Computed values

cubic diamond (C), substitutional antimony, charge 0, spin 1/2, about C3v symmetry, nucleus: C with 4 C at 1.54 Å, 4.65 Å from the atom with the most spin, mean of 3 alike by r2SCAN on HSE06 geometries (remark: the cell is far too small for this state; in a test radical the isotropic part was over 25% off the all-electron value) => isotropic ¹³C hyperfine coupling a 36.1 MHz, axial ¹³C hyperfine coupling b (A∥ = a + 2b) 0.23 MHz
3C-SiC (F-43m, No. 216), complex of a boron dopant on a carbon site and a boron dopant on a silicon site, 3C polytype, charge +1, spin 1/2, about Cs symmetry, nucleus: C with 4 Si at 1.88 to 1.90 Å, 3.09 Å from the atom with the most spin, mean of 2 alike by r2SCAN on HSE06 geometries (remark: probably depends on the cell's size; in a test radical the isotropic part was over 25% off the all-electron value) => isotropic ¹³C hyperfine coupling a 12.6 MHz, axial ¹³C hyperfine coupling b (A∥ = a + 2b) 7.25 MHz